crystal; case; method; remark; result
amorphous indium-zinc oxide (1:1 In:Zn); metal atom (of those within 4 Å) whose 1s level changes most at interstitial H (charge +1); LAK ΔSCF on r²SCAN geometries; "not checked against measurements; a learned potential made the glass; some sites include a lasting rearrangement of the glass"; In 3d ΔBE spread (1σ over the 14 selected sites that are In) 0.15 eV
sublimation 1/2 Al2(C17H32N3)2(OMe)2(Me)2(s) → AlC19H38N3O(g) (C17H32N3 has SMILES CCN(CC)C(=NC1CCCCC1)[N-]C1CCCCC1); molecular solid, space group: C2/c, formula units per primitive cell: 2; rev-vdW-DF2; this method missed its lab check on differences between like compounds; ZPE(gas) − ZPE(crystal) -5.5 kJ/mol